Simulation summary

Compound  Case  Functional  Nearest-neighbor Al-Ir distance (shortest) [Å]  Q_Bader of solute Al [e]  Grain boundary expansion relative to the clean boundary, measured along the boundary normal [Å]
Al impurity in a Σ3 [1-10](112) symmetric tilt boundary of FCC Ir  occupying Ir lattice sites, 2.76 solutes per nm²  r2SCAN  2.60  2.30  -0.03